DFT results

At the RPBE on r2SCAN geometries level, Os migration by the vacancy mechanism in Ru2Al3 (space group I4/mmm) (on Al's site, paired with a vacancy of Al) (remark: not checked against measurements; the host rearranges differently round the pair and the lone vacancy; in the lowest pair an atom of Ru has filled the Al vacancy and left its own site empty) shows a binding energy of the solute–vacancy pair (positive values mean binding) of 0.61 eV.
According to PBEsol on r2SCAN geometries, vacancy-assisted tin migration in VN (space group P-6m2) (N-site substitutional–vacancy pair, vacancy also on the N site) (remark: not checked against measurements; a structure wasn't relaxed in its final electronic state) has a binding energy of the solute–vacancy pair (positive values mean binding) of 0.75 eV.
At the PBEsol on r2SCAN geometries level, vacancy-assisted zirconium migration in MoP (space group P-6m2) (Mo-site substitutional–vacancy pair, vacancy also on the Mo site) (remark: not checked against measurements; a structure wasn't relaxed in its final electronic state) shows a binding energy of the solute–vacancy pair (positive values mean binding) of 0.04 eV.
According to r²SCAN, vacancy-assisted niobium migration in Ti2CN (space group I4_1/amd) (ordered alloy, substitutional on the Ti site, paired with a Ti vacancy) (remark: not checked against measurements) has a binding energy of the solute–vacancy pair (positive values mean binding) of 0.22 eV.
At the r²SCAN level, vacancy-assisted tungsten migration in RuSi (space group Pm-3m) (Ru-site substitutional–vacancy pair, vacancy also on the Ru site) (remark: not checked against measurements; may not be converged with the cell's size) shows a binding energy of the solute–vacancy pair (positive values mean binding) of -0.17 eV.
According to optB86b-vdW on r2SCAN geometries, Ir migration by the vacancy mechanism in ZrN (space group Fm-3m) (on N's site, paired with a vacancy of N) (remark: not checked against measurements) has a binding energy of the solute–vacancy pair (positive values mean binding) of 0.02 eV.
According to r²SCAN, vacancy-assisted molybdenum migration in Al3Nb (space group I4/mmm) (from substitutional Mo on the Al sublattice plus an Al vacancy, the most stable pair having Mo on an Nb site) (remark: not checked against measurements; the host rearranges differently round the pair and the lone vacancy) has a binding energy of the solute–vacancy pair (positive values mean binding) of 1.07 eV.
According to PBEsol on r2SCAN geometries, vacancy-assisted rhenium migration in AlRu (space group Pm-3m) (from substitutional Re on the Ru sublattice plus an Ru vacancy, the most stable pair having Re on an Al site) (remark: not checked against measurements; the host rearranges differently round the pair and the lone vacancy) has a binding energy of the solute–vacancy pair (positive values mean binding) of 0.09 eV.
At the r²SCAN level, Be migration by the vacancy mechanism in NbSi2 (space group P6222) (on Si's site, paired with a vacancy of Si) (remark: not checked against measurements) shows a binding energy of the solute–vacancy pair (positive values mean binding) of -0.07 eV.
At the RPBE on r2SCAN geometries level, vacancy-assisted bismuth migration in NbC (space group Fm-3m) (C-site substitutional–vacancy pair, vacancy also on the C site) (remark: not checked against measurements; the ideal crystal is unstable in this method) shows a binding energy of the solute–vacancy pair (positive values mean binding) of 0.00 eV.
At the PBEsol on r2SCAN geometries level, vacancy-assisted rhenium migration in Al3Ti (space group I4/mmm) (from substitutional Re on the Al sublattice plus an Al vacancy, the most stable pair having Re on an Ti site) (remark: not checked against measurements; the host rearranges differently round the pair and the lone vacancy) shows a binding energy of the solute–vacancy pair (positive values mean binding) of 0.76 eV.
At the optB86b-vdW on r2SCAN geometries level, vacancy-assisted silver migration in AlRh (space group Pm-3m) (Rh-site substitutional–vacancy pair, vacancy also on the Rh site) (remark: not checked against measurements) shows a binding energy of the solute–vacancy pair (positive values mean binding) of 0.15 eV.
According to PBEsol on r2SCAN geometries, vacancy-assisted silver migration in MoC (space group P-6m2) (C-site substitutional–vacancy pair, vacancy also on the C site) (remark: not checked against measurements; the host rearranges differently round the pair and the lone vacancy) has a binding energy of the solute–vacancy pair (positive values mean binding) of 0.68 eV.
At the RPBE on r2SCAN geometries level, vacancy-assisted platinum migration in Ni3Si (space group Pm-3m) (Ni-site substitutional–vacancy pair, vacancy also on the Ni site) (remark: not checked against measurements) shows a binding energy of the solute–vacancy pair (positive values mean binding) of 0.20 eV.
According to optB86b-vdW on r2SCAN geometries, vacancy-assisted sodium migration in AlIr (space group Pm-3m) (Ir-site substitutional–vacancy pair, vacancy also on the Ir site) (remark: not checked against measurements) has a binding energy of the solute–vacancy pair (positive values mean binding) of 0.01 eV.
At the optB86b-vdW on r2SCAN geometries level, vacancy-assisted bismuth migration in TiC (space group Fm-3m) (C-site substitutional–vacancy pair, vacancy also on the C site) (remark: not checked against measurements) shows a binding energy of the solute–vacancy pair (positive values mean binding) of 0.16 eV.
According to RPBE on r2SCAN geometries, vacancy-assisted platinum migration in ZrB2 (space group P6/mmm) (Zr-site substitutional–vacancy pair, vacancy also on the Zr site) (remark: not checked against measurements; may not be converged with the cell's size) has a binding energy of the solute–vacancy pair (positive values mean binding) of 0.47 eV.
According to PBEsol on r2SCAN geometries, K migration by the vacancy mechanism in W2C (space group P-31m) (on W's site, paired with a vacancy of W) (remark: not checked against measurements) has a binding energy of the solute–vacancy pair (positive values mean binding) of 1.99 eV.
According to r²SCAN, vacancy-assisted indium migration in TaSi2 (space group P6_222) (Si-site substitutional–vacancy pair, vacancy also on the Si site) (remark: not checked against measurements) has a binding energy of the solute–vacancy pair (positive values mean binding) of 0.24 eV.
At the PBEsol on r2SCAN geometries level, vacancy-assisted potassium migration in AlTa2C (space group P6_3/mmc) (Al-site substitutional–vacancy pair, vacancy also on the Al site) (remark: not checked against measurements) shows a binding energy of the solute–vacancy pair (positive values mean binding) of 0.50 eV.
At the optB86b-vdW on r2SCAN geometries level, Cu migration by the vacancy mechanism in Pd2Si (space group P-62m) (on Pd's site, paired with a vacancy of Pd) (remark: not checked against measurements) shows a binding energy of the solute–vacancy pair (positive values mean binding) of 0.10 eV.
According to PBEsol on r2SCAN geometries, vacancy-assisted platinum migration in NbB2 (space group P6/mmm) (Nb-site substitutional–vacancy pair, vacancy also on the Nb site) (remark: not checked against measurements) has a binding energy of the solute–vacancy pair (positive values mean binding) of 0.47 eV.
At the r²SCAN level, Ta migration by the vacancy mechanism in IrO2 (space group P42/mnm) (on Ir's site, paired with a vacancy of Ir) (remark: not checked against measurements) shows a binding energy of the solute–vacancy pair (positive values mean binding) of 1.09 eV.
At the r²SCAN level, vacancy-assisted gold migration in Al2Pt (space group Fm-3m) (Al-site substitutional–vacancy pair, vacancy also on the Al site) (remark: not checked against measurements) shows a binding energy of the solute–vacancy pair (positive values mean binding) of 0.08 eV.
According to optB86b-vdW on r2SCAN geometries, vacancy-assisted magnesium migration in MoSi2 (space group I4/mmm) (Si-site substitutional–vacancy pair, vacancy also on the Si site) (remark: not checked against measurements; may not be converged with the cell's size) has a binding energy of the solute–vacancy pair (positive values mean binding) of -0.17 eV.
According to r²SCAN, vacancy-assisted gold migration in ZrC (space group Fm-3m) (C-site substitutional–vacancy pair, vacancy also on the C site) (remark: not checked against measurements) has a binding energy of the solute–vacancy pair (positive values mean binding) of 0.13 eV.
According to r²SCAN, vacancy-assisted lanthanum migration in HfC (space group Fm-3m) (Hf-site substitutional–vacancy pair, vacancy also on the Hf site) (remark: not checked against measurements) has a binding energy of the solute–vacancy pair (positive values mean binding) of 2.32 eV.
At the PBEsol on r2SCAN geometries level, Ge migration by the vacancy mechanism in TiB2 (space group P6/mmm) (on Ti's site, paired with a vacancy of Ti) (remark: not checked against measurements; may not be converged with the cell's size) shows a binding energy of the solute–vacancy pair (positive values mean binding) of 0.61 eV.
According to r²SCAN, vacancy-assisted osmium migration in CoSi2 (space group Fm-3m) (Co-site substitutional–vacancy pair, vacancy also on the Co site) (remark: not checked against measurements; the host rearranges differently round the pair and the lone vacancy) has a binding energy of the solute–vacancy pair (positive values mean binding) of 0.21 eV.
At the r²SCAN level, Ir migration by the vacancy mechanism in TiSi (space group Pnma) (on Si's site, paired with a vacancy of Si, axes b < c < a) (remark: not checked against measurements) shows a binding energy of the solute–vacancy pair (positive values mean binding) of 0.46 eV.
At the RPBE on r2SCAN geometries level, vacancy-assisted sodium migration in HfB2 (space group P6/mmm) (Hf-site substitutional–vacancy pair, vacancy also on the Hf site) (remark: not checked against measurements; may not be converged with the cell's size) shows a binding energy of the solute–vacancy pair (positive values mean binding) of -0.48 eV.
At the optB86b-vdW on r2SCAN geometries level, vacancy-assisted osmium migration in TiRu (space group Pm-3m) (Ti-site substitutional–vacancy pair, vacancy also on the Ti site) (remark: not checked against measurements; may not be converged with the cell's size) shows a binding energy of the solute–vacancy pair (positive values mean binding) of 0.11 eV.